InPS2Se2 [P1], Sn_In, 1-in-6 replacement | HSE06 | computed widest gap in the density of states around EF: 1.323 eV | computed HOMO-LUMO gap: 0.000 eV
In3Se4 [R-3m], Ni substituting for In (3-fold site), 1 in 12 | PBEsol+DMFT | maximum PM-phase persistent d-shell moment: 0.839 μ_B | largest unscreened (instantaneous) d-shell local moment: 1.161 μ_B